Simulation summary

Cu₃Ni₃Sn₂ in Fmmm, no. 69 | MS2 (remark: doubtful: it includes the strain energy of another functional's geometry) | energy of mixing from Ni3Sn and Cu3Sn in the Pm-3m structure: -2.115 meV/atom